Cr3 O8 Si1 (Pmmm, No. 47), +2.4% uniaxial deformation along [001] by PBE → maximum distance from O to its first-shell neighbors 2.036 Å, average lateral strain -0.245 %
Cd2 Mn3 O8 (C2/m, No. 12), biaxially strained by +1.5% in the (010) plane by LDA → maximum distance from O to its first-shell neighbors 1.951 Å, out-of-plane strain ε⊥ for the (010) orientation -1.103 %
Li2SrNb2O7 (Cmcm) by PBE → maximum distance from O to its first-shell neighbors 2.202 Å
Cl1 O4 P1 Sn2 (Ama2, No. 40) by PBEsol → maximum distance from O to its first-shell neighbors 1.568 Å
O4 Ti1 W1 (Cmmm, No. 65), biaxially strained by -3% in the (100) plane by PBE → maximum distance from O to its first-shell neighbors 1.996 Å, out-of-plane strain ε⊥ for the (100) orientation 1.159 %
TiHf2NbO8 (P2), -0.75% uniaxial strain along [010] by PBEsol → maximum distance from O to its first-shell neighbors 2.100 Å, average lateral strain 0.338 %
O5 Ti3 (C2/m, No. 12), biaxially strained by +1% in the (100) plane by r2SCAN → maximum distance from O to its first-shell neighbors 2.171 Å, out-of-plane strain ε⊥ for the (100) orientation -1.051 %
O6 Si2 Sn1 (C2, No. 5), biaxially strained by +2.4% in the (100) plane by PBEsol → maximum distance from O to its first-shell neighbors 1.636 Å, out-of-plane strain ε⊥ for the (100) orientation -1.803 %
Mg1 O3 Zn2 (Cm, No. 8), biaxially strained by -1% in the (010) plane by PBE → maximum distance from O to its first-shell neighbors 2.015 Å, out-of-plane strain ε⊥ for the (010) orientation 1.037 %
O5 Ta1 V1 (Pmn2_1, No. 31), biaxially strained by +0.8% in the (010) plane by PBE → maximum distance from O to its first-shell neighbors 2.137 Å, out-of-plane strain ε⊥ for the (010) orientation -0.805 %
ZrGeSi2O8 (C2/m), at 8 GPa by r2SCAN → maximum distance from O to its first-shell neighbors 2.030 Å, volume change -2.777 %
ordered CuIn0.5Al0.5O2 (C2/m, No. 12), biaxially strained by +0.5% in the (010) plane by PBEsol → maximum distance from O to its first-shell neighbors 2.192 Å, out-of-plane strain ε⊥ for the (010) orientation -0.426 %